Formula, Space group, Case, Theory, Mean density of states in a window of roughly ±0.2 eV centred on E_F [states/eV per atom], avg. Fermi velocity v_F [10⁵ m/s]
trigonal HfMoCN, P3m1, "-3.6% biaxial strain in (0001), no Poisson relaxation", optB86b-vdW, 0.773, 2.977